First-principles data

[r2SCAN] tetragonal terbium pyrogermanate (remark: 4f levels left out): theoretical smallest direct gap = 4.62 eV